First-principles data

the reaction cyclo[CH(O)CHCHCHCH]* → (Cp)* + O* on Mo(110) was studied in harmonic transition-state theory on RPBE//rev-vdW-DF2, where its log10 of the rate constant of the forward reaction in s⁻¹ at 200 °C equals 10.6, its log10 of the rate constant of the forward reaction in s⁻¹ at 300 °C equals 11.1, its log10 of the rate constant of the forward reaction in s⁻¹ at 400 °C equals 11.4 and its log10 of the reverse rate constant in s⁻¹ at 300 °C, per site at unit coverages equals -4.2.
Within harmonic transition-state theory on r²SCAN+rVV10//rev-vdW-DF2, the elementary step CCHCH2CCCHCHC* + * → CCHCH2CC* + CHCHC* on Ru(0001) (remark: the same calculation in rev-vdW-DF2 missed its lab check on barriers) is found to have a log10 of the rate constant of the forward reaction in s⁻¹ at 200 °C of 1.7, a log10 of the rate constant of the forward reaction in s⁻¹ at 300 °C of 3.7, a log10 of the rate constant of the forward reaction in s⁻¹ at 400 °C of 5.2 and a log10 of the reverse rate constant in s⁻¹ at 300 °C, per site at unit coverages of 3.0.